## CrIr2Pd intermetallic in No. 166, (11-20) facet, 13.4 Å film
HSE results
density of states within about 0.2 eV of the Fermi energy: 0.684 states/eV per atom

## GaCdSbSe in No. 160, (11-20) facet, 19.4 Å film
HISS+SOC results
EA: 3.9 eV